Simulation summary

AsH<sub>3</sub>/Si(111):CH<sub>3</sub>, with each top-layer Si bonded to a single CH<sub>3</sub>, coverage 0.87 per nm², intact / ωB97M-V//r2SCAN+rVV10 (remark: not checked against measurements) / E<sub>ads</sub> (negative for stable adsorption): -0.17 eV
CH<sub>3</sub>CHNCH<sub>3</sub> adsorbed on Si-terminated IrSi(011) (axes b < a < c) / r2SCAN+rVV10//rev-vdW-DF2 (remark: the same calculation in rev-vdW-DF2 missed its lab check) / adsorption energy (negative values indicate binding): -1.97 eV / reaction energy to form it from the gases CH<sub>4</sub>, NH<sub>3</sub> and H<sub>2</sub>: 1.94 eV
ZrCp(NMe2)3 adsorbed on β-Si3N4(0001) with 6.0 NH2 and 6.0 NH per nm², coverage 0.67 per nm², intact / HSE06-D3//r2SCAN+rVV10 (remark: not checked against measurements) / E<sub>ads</sub> (negative for stable adsorption): -0.97 eV
NF3 adsorbed on fluorinated monoclinic HfO2(-111), with 18.3 F per nm², coverage 0.76 per nm², intact / rev-vdW-DF2//r2SCAN+rVV10 (remark: not checked against measurements; the surface is metastable, as it has a lower form) / E<sub>ads</sub> (negative for stable adsorption): -0.17 eV